K₃TiF₆ in P2₁/c
functional: r2SCAN+U
calculated least direct gap: 2.10 eV

Al₃CrO₆ in R3, gap: HSE06, wavelength: 589, thickness: 500
functional: r2SCAN+U with independent particles and HSE06's gap
electronic permittivity by independent particles: 3.35

CoTeO₄ in Pnc2
functional: r2SCAN+U+rVV10
formation energy: -1.2 eV/atom

Sc₂CI₂ in P3̄m1
functional: r2SCAN+rVV10
formation energy: -1.1 eV/atom

Ba₃FeO₅ in Fmmm
functional: r2SCAN+U
formation energy: -2.5 eV/atom

antiperovskite tetramanganese nitride in Pm3̄m
functional: r²SCAN
largest atomic moment: 4.24 μB
magnetisation: 1.08 T
size of the spin polarisation at Fermi level: 19 %
lead of parallel spins over the best other order: -172 meV per magnetic atom
experiment: ordered moment 3.85 μB (ε, for Mn, 77 K, corner site Mn I (0,0,0), neutron diffraction), saturation magnetisation 0.23 T (cubic, 298 K)

Ca₄PtAu₂Pb in I4/mmm
functional: r²SCAN
formation energy: -0.8 eV/atom

Ca5B3CN5 in I4mm
functional: r2SCAN+rVV10
volume: 14 Å³/atom

Fe₂In₃Sn₃O₇ in R3m
functional: r2SCAN+rVV10
largest atomic moment: 3.64 μB
magnetisation: 0.24 T
lead of parallel spins over the best other order: 1 meV per magnetic atom

MgTi₂CrPt₄ in I4/mmm
functional: r²SCAN
formation energy: -0.8 eV/atom

BaMgBeP₂ in P3m1
functional: r²SCAN
formation energy: -0.8 eV/atom

RbTe in Pbam
functional: r2SCAN+rVV10
calculated least direct gap: 1.25 eV

H₆P₃O₅Cl₃ in P1
functional: r2SCAN+D3
net magnetic moment: 0.0 μB/atom

K3AgAu2Bi2 in C2/m
functional: r2SCAN+rVV10
net magnetic moment: 0.0 μB/atom

HoPt₂Ge₂ in I4/mmm
functional: PBE
density: 12.35 g/cm³
energy above competing phases: 92 meV/atom
states at Fermi level: 0.52 per eV per atom

LiCuFe₂S₄ in I4̄
functional: r²SCAN
largest atomic moment: 3.41 μB
magnetisation: 0.00 T
lead of parallel spins over the best other order: -456 meV per magnetic atom

Tl₂TeCl₆ in Fm3̄m
functional: DD-r2SCANH with spin-orbit coupling
calculated band gap: 3.7 eV

CaPt₅Sb in R3̄m
functional: r²SCAN
density: 14.77 g/cm³
energy above competing phases: 58 meV/atom
cohesive energy: 5.28 eV/atom
states at Fermi level: 0.70 per eV per atom

ScRh₂Sn₂ in P3̄m1
functional: r²SCAN
density: 8.46 g/cm³
cohesive energy: 5.04 eV/atom
states at Fermi level: 0.297 per eV per atom

LaAg₃Fe₄O₁₂ in Im3̄
functional: r²SCAN
net magnetic moment: 0.0 μB/atom

ZrTeI in R3̄m
functional: r2SCAN+rVV10
density: 6.13 g/cm³
cohesive energy: 4.30 eV/atom
states at Fermi level: 0.68 per eV per atom

KB₂PO₆ in Cc
functional: r²SCAN
density: 2.92 g/cm³
energy above competing phases: 31 meV/atom
cohesive energy: 5.85 eV/atom

Ni₂BeSi₂ in P3̄m1
functional: PBE
formation energy: -0.5 eV/atom

LiSr in Pm3̄m
functional: r²SCAN
net magnetic moment: 0.0 μB/atom